Calculated properties

Q: What does DFT (LDA) give for AlGa2Se3 [P-1]?
A: The volume is 23.7 Å³/atom.